Simulation summary

compound	system	functional	remark	segregation energy from the same sort of site in bulk NiSi (negative if bound) (most stable site) [eV]
Mn substituting for Ni at the (101) twin boundary in MnP-type NiSi	0.99 solute atoms per nm²	RPBE	not checked against measurements; a lower structure may exist; the solute's site lies off the boundary plane; the functionals disagree on the sign	0.42